Computed values

With HSE, we obtain for LiMg14InS16 in I4/mmm a calculated band gap including spin-orbit coupling of 3.00 eV, a calculated density of 2.86 g/cm3 and an E_compound − E_competing phases of 16 meV atom⁻¹.

With HSE, we obtain for TlMg7RhSn15O40 in Pm a calculated band gap including spin-orbit coupling of 1.92 eV, a calculated density of 5.77 g/cm3 and an E_compound − E_competing phases of 67 meV atom⁻¹.

Calculations on Zn16Sn8Si8BiP31 in P1 with r²SCANh yield a calculated band gap including spin-orbit coupling of 1.63 eV, a calculated density of 4.20 g/cm3 and an E_compound − E_competing phases of 27 meV atom⁻¹.

Calculations on Tl23Cd(P2O7)6 in R3 with HSE yield a calculated band gap including spin-orbit coupling of 1.65 eV.

With HSE, we obtain for Cd9In14GeS32 in C2/m a calculated band gap including spin-orbit coupling of 1.63 eV.

Calculations on Ba11Ca6MgB12N24 in Cm with HSE yield a calculated band gap including spin-orbit coupling of 3.31 eV.

Calculations on Mg3Cd4Zn8SnSe16 in P-4m2 with HSEsol yield a calculated band gap including spin-orbit coupling of 0.66 eV, a calculated density of 5.01 g/cm3 and an E_compound − E_competing phases of 63 meV atom⁻¹.

With HSE, we obtain for ReSb5O12(SO4)4 in P-1 a calculated band gap including spin-orbit coupling of 2.90 eV.